Simulation summary

Task: estimate the PET-MAD-S 1.6 (machine-learned potential) result for SnPb6S7 (R-3m, #166).
Answer: G_VRH 27.45 GPa, aggregate Young's modulus Y (VRH) 70.77 GPa, elastic constant C11 91.15 GPa, elastic constant C12 32.05 GPa, elastic constant C13 44.72 GPa and elastic constant C33 77.99 GPa

Task: estimate the r2SCAN+D3(BJ) result for 2H-GaCuO2 (P63/mmc, #194) (remark: doubtful: it includes the strain energy of another functional's geometry).
Answer: E_form -1.51 eV atom⁻¹